Simulation summary

Task: estimate the LAK on r2SCAN geometries result for an O atom (bonded to 4 Zn; 3.20 Å from the defect) at an O vacancy with one H 4.0 Å away (charge -1; as H on metal; the missing O was bonded to 2 Ga and 2 Zn; the metals nearest to the vacant site are Ga at 1.3 Å, Zn at 1.8 Å, Zn at 2.1 Å, Zn at 3.2 Å and Zn at 3.4 Å) in a-GaZnO (Ga:Zn = 1:1) (remark: such values missed their lab check; a learned potential made the glass; metals trap two of the electrons).
Answer: oxygen-17 quadrupolar coupling C_Q 0.91 MHz

Q: What does r2SCAN give for the Sc(Ga)-Nᵢ complex in hexagonal GaN (charge +2, Cs symmetry, atom: the defect's N, with 1 N, 1 Ga and 1 Sc as neighbours)?
A: The highest single-atom vibrational wavenumber with all other atoms frozen is 1340 cm-1, the single-atom vibrational frequency along the axis of intermediate stiffness with all other atoms frozen is 388 cm-1 and the Einstein wavenumber along the softest principal axis (all other atoms fixed) is 229 cm-1.

Task: estimate the rev-vdW-DF2//r2SCAN+rVV10 result for the reaction Ga(CH3)3(g) + H* → Ga(CH3)2* + CH4(g) (exchange with a surface group; the molecule's C atom bonds to the surface group's H atom, and the rest of the molecule stays on the surface) at a surface N atom on InN(0001̄) with adsorbed H (H on 3 of every 4 surface atoms, 1.30 nm² slab cell) (remark: not checked against measurements).
Answer: activation energy from the adsorbed state 1.45 eV, apparent barrier referenced to separated reactants -0.11 eV and backward barrier from the adsorbed products 0.77 eV

Task: estimate the optB88-vdW//rev-vdW-DF2 result for AlHI₂(ads) on Ni₂Al₃(101̄1) with Al termination (remark: the same calculation in rev-vdW-DF2 missed its lab check).
Answer: E_ads (negative if bound) -2.78 eV and formation energy E_f with respect to solid aluminum and gaseous HI and H₂ -4.41 eV

Task: estimate the LC-ωPBE-D3(BJ)/SMD//B3LYP-D4 result for the aqueous cleavage of the Si-Si bond of SiH(OH)2-SiH3 (a cluster model of silicon) by HF with H3O⁺ (3 further explicit waters, etchant at 1 mol/L, its parts already together, associative path) (remark: this method missed its lab check; in ωB97M-V/SMD it lies below a neighboring minimum, so is no barrier from that side).
Answer: Gibbs free energy of TS3 (3 H transfers) relative to the separated reactants at 25 °C 88.3 kJ/mol

Task: estimate the DLPNO-CCSD(T)/CBS//B3LYP-D4 plus ωB97M-V/SMD solvation result for Si–Si bond breaking by F⁻ attack on Si(SiH₃)F₂-SiH₃ in water (cluster model for Si) (2 additional explicit water molecules, 1 M etchant, associative pathway, not the lowest path found) (remark: this method missed its lab check; rough, as a constrained structure stands in for a saddle).
Answer: Gibbs free energy barrier at 25 °C (largest rise from the reactants or any preceding minimum) 59.6 kJ/mol

Q: What does HSE06 on r2SCAN geometries give for ZnTe:Br (F-43m, N_Br = 5.6×10²⁰ cm⁻³, 3.12% of Te sites) (periodic doping, neutral charge state, lattice vectors held at pristine r2SCAN+rVV10 values, SOC off) (remark: not checked against measurements)?
A: The free-electron-to-donor ratio n/N_D is 1 and the theoretical E_C − E_V of the undoped host is 2.286 eV.

Task: estimate the HSE06 result for a Nb(Cd) center in zincblende CdTe (F4̄3m, #216) (total magnetic moment 1 μB for q = +2 and 2 μB for q = +1) (remark: such values missed their lab check).
Answer: luminescence band width at 0 K for capture of an electron by the defect with charge +2 0.15 eV

Task: estimate the HSE06-D3(BJ)//r2SCAN+rVV10 with a ωB97M-V cluster correction result for the etch step (*N)SnF3 + HF(g) → *NH + SnF4(g) (HF breaking the last Sn-N back bond; once the site has reacted with 2 HF; Sn in place of the reacting Si atom; the site also has a dative bond to *NH; the site also has a dative bond to *NH2) on (0001)-oriented β-Si₃N₄ covered by NH₂ and NH species at respective areal densities of 6.0 and 6.0 per nm² (supercell cross-section 1.50 nm²) (remark: not checked against measurements).
Answer: ΔE_ads prior to reaction (< 0 when bound) -0.86 eV

Q: What does HSE06 ΔSCF on r2SCAN+rVV10 geometries give for a C atom (in C4H10O2Sb; bonded to 2 H, O and C; C-O 1.44 Å, C-C 1.51 Å) of the adsorbed product of the step O-H* + Sb(OEt)3 → O-Sb(OEt)2* + EtOH on hydroxylated α-cristobalite SiO₂(101) (single silanols, 4.9 OH/nm²) (surface coverage 0.61 nm⁻²) (remark: not checked against measurements; the product may have lower forms; less sure, as electrons probably drifted into a level that the hole pulls down)?
A: The core-level C 1s binding-energy shift (relative to C bonded to 2 H, O and C in gaseous Sb(OEt)3) is 0.18 eV.

Q: What does binary-encounter-Bethe (BEB) theory on G0W0 levels//ωB97X-D3(BJ) give for gaseous Ge(NH2)2 (name: diamidogermanium) (remark: not checked against measurements)?
A: The electron energy at the ionization cross section maximum is 68 eV.

Q: What does r2SCAN give for amorphous TiSi₂O₆ with one added Ru atom (q = +2, ensemble mean over amorphous models, lowest-energy site in each) (remark: this method missed its lab check; a learned potential made the glass)?
A: The shortest interatomic distance from Ru is 1.96 Å.